SiC in F-43m, interstitial H at the Si core of the 90° Shockley partial, Burgers vector 1/6⟨112⟩, line along ⟨110⟩, glide plane (111), core structure: glide set, with the double-period reconstruction, one defect per 12.3 Å of line; HSE06 on r2SCAN geometries (remark: the same calculation in r2SCAN missed its lab check in Si); binding energy to the dislocation (positive if they attract, Fermi level 0.64 eV above the valence band): 1.37 eV; binding energy to the dislocation (positive if they attract, Fermi level 2.23 eV above the valence band): 0.75 eV